DFT results

## amorphous HfO2 with a surface OH density of 6.7 nm⁻², surface O atom (bonded to Hf, and to Nb of the adsorbate; accepting an H bond from O; level with the adsorbate-free surface's top heavy atom) beside intact adsorbed NbCl5, coverage 0.84 per nm²
HSE06 ΔSCF on r2SCAN+rVV10 geometries results
remark: its lab check passed, but had no case like this; one small patch, and a learned potential made the glass; a bond of the surface opens
O 1s BE (vs. E_vac of the adsorbate-free surface, one-point calibration to experiment): 535.10 eV
O 1s CLS relative to the substrate component: 0.75 eV